a C dangling bond (backed by three Si) with added F near the interface of SiO2 on the polar faces of 4H-SiC (model 2), 0.9 Å into the 4H-SiC from interface 2, the C face, (000-1), of 4H-SiC against SiO2 by DFT-HSE06 (remark: one site in one model) => net spin moment of the cell at charge 0 0.00 Bohr magnetons, shortest bond distance from the F atom, to a neighbouring C, charge state 0 1.419 Å, IAO partial charge on F (charge state 0) -0.31 e
an O vacancy with added H near the interface of monoclinic HfO2(001) on amorphous SiO2, 1.5 Å into the monoclinic HfO2 from interface 1 by DFT-HSE06 (remark: one site in one model) => net spin moment of the cell at charge +1 0.00 Bohr magnetons, shortest bond distance from the H atom, to a neighbouring Hf, charge state +1 2.075 Å, IAO partial charge on H (charge state +1) -0.37 e